DFT results

[SCAN] CsCl-type PdMn, +1.5% equibiaxial strain in (001): magnetic moment = 0.0 μB per atom